{"compound": "potassium scandium protactinium sulfide K₃Sc₂PaS₆", "space_group": "C2/m", "method": "r2SCAN", "mean atomic volume [Å3/atom]": 24.3}
{"compound": "intermetallic Mo₂Rh₃Pt₃", "space_group": "P-6m2", "method": "r2SCAN", "bare intraband plasma frequency ħω_p [eV]": 3.63, "minimum unscreened plasma energy over polarizations [eV]": 3.28, "percentage of solar radiation absorbed by an opaque slab [%]": 33, "luminous transmittance of a 10 nm thick film [%]": 8, "hyperbolic window width [eV]": 0.00, "avg. Im ε_inter for λ from 800 to 2500 nm": 59}
{"compound": "Ca5Cu2Zn", "space_group": "I4/mcm", "method": "r2SCAN", "reflectance (λ = 450 nm) [%]": 67, "reflectance (λ = 550 nm) [%]": 71, "reflectance (λ = 633 nm) [%]": 72, "reflectance (λ = 650 nm) [%]": 72}
{"compound": "barium nickel gallium germanide Ba₂Ni₄Ga₃Ge", "space_group": "P-4m2", "method": "r2SCAN", "bare intraband plasma frequency ħω_p [eV]": 4.17, "minimum unscreened plasma energy over polarizations [eV]": 2.49, "lowest-energy plasmon [eV]": 11.60, "plasmonic quality factor −ε_1/ε_2 at 633 nm": 0.59, "percentage of solar radiation absorbed by an opaque slab [%]": 39, "luminous transmittance of a 10 nm thick film [%]": 38}
{"compound": "francium sodium fluoride FrNa₂F₃", "space_group": "I4/mmm", "method": "r²SCAN shifted to the HSE06 gap + SOC", "ordinary-ray index of refraction at a wavelength of 589 nm": 1.48, "n_c(589 nm)": 1.50}
{"compound": "intermetallic Ag₂Au₅Zn₃", "space_group": "C2/c", "method": "r2SCAN", "resistivity × MFP, worst axis [×10⁻¹⁶ Ω m²]": 14.8}
{"compound": "Cu₂Se₃O₆", "space_group": "P-1", "method": "r²SCAN+rVV10", "second-order elastic constant C11 [GPa]": 49.4, "second-order elastic constant C12 [GPa]": 22.3, "second-order elastic constant C13 [GPa]": 23.5, "second-order elastic constant C22 [GPa]": 33.2, "second-order elastic constant C23 [GPa]": 11.6, "second-order elastic constant C33 [GPa]": 64.6}
{"compound": "intermetallic ScBi", "space_group": "P6₃/mmc", "method": "r²SCAN+rVV10", "magnitude of the Bi quadrupole coupling constant [MHz]": 3.91, "highest NQR transition frequency for Bi [MHz]": 0.651}